Simulation summary

r2SCAN gives an atomically thin sheet of Ge9S9AsSe8 (two solute atoms near each other) a DOS near EF (about ±0.4 eV) of 0.013 states/eV per atom.
r2SCAN gives the neutral point defect V_Zr in Sc4ZrAg3 (space group P4/mmm, #123) (32-atom supercell, referenced to the pure elements) a defect formation enthalpy ΔHf of 2.72 eV.